First-principles data

| formula | space group | method | resistivity times mean free path along worst axis [×10⁻¹⁶ Ω m²] |
|---|---|---|---|
| Ba₂Ag₃InAl₄ | P-4m2 | r2SCAN | 36.9 |